Nb3Co2In3 (P-62m) by hybrid DFT (HSE06) => density of states within about 0.2 eV of the Fermi energy 0.316 states/eV per atom, near-E_F spin polarization 27.26 %, max. atomic spin moment m_s 1.616 μ_B
In₅NAs₃Sb (R3m), at a pressure of 2 GPa by r2SCAN+SOC => density of states within about 0.2 eV of the Fermi energy 0.072 states/eV per atom